Simulation summary

N-type conduction in CuHg$_{2}$AlSe$_{4}$ (I$\bar{4}$) was studied in r2SCAN + spin-orbit coupling (remark: The undoped crystal's own electrons and holes change the coefficient by 10 μV/K or more up to 10¹⁸ per cm³ at 600 K and up to 10¹⁹ at 900 K, and the second set's often at heavier doping and lower temperature too. Those values hang on the gap, and on giving electrons and holes the same relaxation time. r2SCAN usually makes a gap too narrow. HSE06 gives these bands a gap of 0.82 eV), where its absolute Seebeck coefficient S(T = 300 K) at doping level N = 1e+18 cm⁻³ equals -119 uV/K and its absolute Seebeck coefficient S(T = 300 K) at doping level N = 1e+19 cm⁻³ equals -47 uV/K. Within r²SCAN, takedaite (Ca$_{3}$(BO$_{3}$)$_{2}$) is found to have a square root of the 1D mean-square displacement of B at 0 K of 5.4 pm, a square root of the 1D mean-square displacement of B at 300 K of 8.2 pm, a square root of the 1D mean-square displacement of O at 0 K of 6.0 pm, a square root of the 1D mean-square displacement of O at 300 K of 9.7 pm, a square root of the 1D mean-square displacement of Ca at 0 K of 4.8 pm and a square root of the 1D mean-square displacement of Ca at 300 K of 8.7 pm. Rb2Ti(IO3)6 (R-3) was studied in r²SCAN, where its √⟨u²⟩ per Cartesian component for Rb at 298 K equals 0.134 Å, its √⟨u²⟩ per Cartesian component for Ti at 298 K equals 0.101 Å, its √⟨u²⟩ per Cartesian component for I at 298 K equals 0.100 Å and its √⟨u²⟩ per Cartesian component for O at 298 K equals 0.132 Å. Within r2SCAN+U, Suzuki-type Li$_{6}$CoCl$_{8}$ is found to have a computed energy band gap of 3.32 eV.